Computed values

Calculations on a hafnium atom occupying a niobium lattice site in fergusonite NbYO4 (sublattice concentration 1/4) with r²SCAN yield a net spin magnetic moment per cell of 1 μ_B and a maximum spin magnetic moment on a single atom of 0.253 μ_B.
Calculations on a phosphorus atom occupying a sulfur lattice site in Hg3SSeTe [Imm2] (sublattice concentration 1/5) with r2SCAN0 (remark: doubtful) yield a net spin magnetic moment per cell of 0.250 μ_B and a maximum spin magnetic moment on a single atom of 0.047 μ_B.
Calculations on the neutral tantalum vacancy in Ta3Ba4LiO12 [Im-3m] (40-atom simulation cell) with r2SCAN+D3(BJ)-ATM yield a net spin magnetic moment per cell of 5 μ_B and a maximum spin magnetic moment on a single atom of 0.979 μ_B.
Calculations on the neutral zirconium vacancy in a sheet of ZrF4 (40-atom simulation cell) with PBEsol yield a net spin magnetic moment per cell of 4 μ_B and a maximum spin magnetic moment on a single atom of 0.491 μ_B.
With vdW-DF2, we obtain for a tin atom occupying a phosphorus lattice site in BaSiP2O8 [C2/m] (sublattice concentration 1/8) a net spin magnetic moment per cell of 1 μ_B and a maximum spin magnetic moment on a single atom of 0.603 μ_B.
Calculations on Pd substituting for Co (site 1 of 2) in NbWCo6 [P-6m2] (1 in 18) with PBEsol (remark: doubtful) yield a net spin magnetic moment per cell of 3.677 μ_B.
Calculations on a nitrogen atom occupying a sulfur lattice site (6-fold site) in InCuSrS3 [Cmcm] (sublattice concentration 1/18) with PBEsol (remark: doubtful) yield a net spin magnetic moment per cell of 0.278 μ_B and a maximum spin magnetic moment on a single atom of 0.031 μ_B.
Calculations on a neutral Sc vacancy (site 1 of 2) in Y2Sc4InN7 [C2/m] (42-atom cell) with LDA (remark: doubtful: the moment doesn't fit the electron count, so bands are partly filled on this k-mesh) yield a net spin magnetic moment per cell of 0.870 μ_B and a maximum spin magnetic moment on a single atom of 0.121 μ_B.
Calculations on a potassium atom occupying a strontium lattice site (site 2 of 2) in alpha-SrSiO3 (sublattice concentration 1/6) with optB88-vdW yield a net spin magnetic moment per cell of 0.995 μ_B and a maximum spin magnetic moment on a single atom of 0.089 μ_B.
With r²SCAN, we obtain for the neutral cesium vacancy in HgNaCsTe2 [C2/m] (30-atom simulation cell) a net spin magnetic moment per cell of 0.977 μ_B and a maximum spin magnetic moment on a single atom of 0.082 μ_B.
With vdW-DF-C09, we obtain for a neutral tellurium-on-copper antisite (site 1 of 3) in VTaCu6Te8 [P-4m2] (32-atom simulation cell) a net spin magnetic moment per cell of 1 μ_B and a maximum spin magnetic moment on a single atom of 0.667 μ_B.
With r²SCAN, we obtain for As substituting for Te (site 2 of 3) in Cd3SeTe2 [C222] (12.5% As) (remark: doubtful) a net spin magnetic moment per cell of 0.222 μ_B and a maximum spin magnetic moment on a single atom of 0.092 μ_B.
With r2SCAN+D3(BJ)-ATM, we obtain for the neutral zinc vacancy (site 1 of 2) in Zn4Mg3O7 [Imm2] (28-atom simulation cell) a net spin magnetic moment per cell of 2 μ_B and a maximum spin magnetic moment on a single atom of 0.413 μ_B.
Calculations on a carbon atom occupying a nitrogen lattice site in AlGa3N3P [R3m] (sublattice concentration 1/12) with PBEsol (remark: doubtful) yield a net spin magnetic moment per cell of 0.000 μ_B and a maximum spin magnetic moment on a single atom of 0.000 μ_B.
With r²SCAN, we obtain for a cesium atom occupying a barium lattice site (6-fold site) in TiBa2O4 [P21/c] (sublattice concentration 1/8) a net spin magnetic moment per cell of 1 μ_B and a maximum spin magnetic moment on a single atom of 0.447 μ_B.
With r2SCAN+D3(BJ)-ATM, we obtain for As substituting for Se (next to 1 Cd and 3 Hg) in Cd2HgSSe2 [P3m1] (1 in 8) (remark: doubtful: the moment doesn't fit the electron count, so bands are partly filled on this k-mesh) a net spin magnetic moment per cell of 0.555 μ_B and a maximum spin magnetic moment on a single atom of 0.135 μ_B.
With PBEsol, we obtain for Mn substituting for Ga in hexagonal YGaO3 [P63cm] (1 in 6) a net spin magnetic moment per cell of 4 μ_B and a maximum spin magnetic moment on a single atom of 3.231 μ_B.
With HSE12s, we obtain for the neutral scandium self-interstitial in IrSc3O7 [C2221] (44-atom simulation cell) (remark: not the ground state) a net spin magnetic moment per cell of 5 μ_B and a maximum spin magnetic moment on a single atom of 0.867 μ_B.
Calculations on a silver atom occupying a strontium lattice site (site 2 of 2) in TlSr2NaCl6 [R3] (sublattice concentration 1/8) with PBEsol yield a net spin magnetic moment per cell of 1 μ_B and a maximum spin magnetic moment on a single atom of 0.299 μ_B.
With r2SCAN+rVV10, we obtain for Mn substituting for As in beta-As2Te3 [R-3m] (1 in 14) a net spin magnetic moment per cell of 4 μ_B and a maximum spin magnetic moment on a single atom of 4.175 μ_B.
With DD-RSH-CAM, we obtain for a neutral cadmium-on-antimony antisite in CdRaSbF [P4/nmm] (32-atom simulation cell) (remark: doubtful) a net spin magnetic moment per cell of 1 μ_B and a maximum spin magnetic moment on a single atom of 0.075 μ_B.
With r2SCAN+D3(BJ)-ATM, we obtain for an antimony atom occupying a zinc lattice site in wolframite-type WZnO4 (sublattice concentration 1/4) a net spin magnetic moment per cell of 1 μ_B and a maximum spin magnetic moment on a single atom of 0.172 μ_B.
Calculations on the neutral zinc vacancy (site 1 of 3) in ordered Mg0.25Zn0.75O [P21/m] (32-atom simulation cell) with r2SCAN-L yield a net spin magnetic moment per cell of 2 μ_B and a maximum spin magnetic moment on a single atom of 0.176 μ_B.
With N12, we obtain for a zirconium atom occupying a vanadium lattice site in MnVRb2F6 [Fm-3m] (sublattice concentration 1/4) a net spin magnetic moment per cell of 9 μ_B and a maximum spin magnetic moment on a single atom of 4.328 μ_B.